Computed values

Q: What does LDA give for In replacing Si (In_Si) (next to 1 Si and 3 Sn) in CSi3Sn2 in P3m1 (1-in-12 replacement)?
A: The density of states within about 0.4 eV of the Fermi level is 0.215 states/eV per atom.

Q: What does GGA-PBEsol give for HfN4Ti3 in Pm-3m?
A: The density of states within about 0.4 eV of the Fermi level is 0.400 states/eV per atom.

Task: estimate the GGA-PBEsol result for Ga at a substitutional site (Ga_Zn) in hexagonal close-packed Zn (1-in-36 replacement).
Answer: density of states within about 0.4 eV of the Fermi level 0.194 states/eV per atom

Q: What does vdW-DF-cx give for a neutral Zr vacancy in ZrAs2 in Pnma (24-atom cell)?
A: The density of states within about 0.4 eV of the Fermi level is 0.324 states/eV per atom.